Computed values

Calculations on an O atom (neighbours Zn at 1.92 Å (which has 4 O), In at 2.08 Å (5 O), In at 2.08 Å (5 O); 3.91 Å from the defect) at an O vacancy (charge 0; the missing O was bonded to 2 In and 2 Zn; nearest metals In at 1.4 Å, Zn at 1.8 Å, In at 2.4 Å, Zn at 2.8 Å and In at 3.8 Å) in amorphous InGaZnO4 with HSE06 on r2SCAN geometries (remark: such values missed their lab check; a learned potential made the glass) yield a quadrupole coupling C_Q of ¹⁷O of -3.12 MHz and a field-gradient asymmetry η of 0.46.